Simulation summary

At the optB88-vdW level, HfRuRhIn (#216) shows a density of states within about 0.4 eV of the Fermi energy of 0.203 states/eV per atom.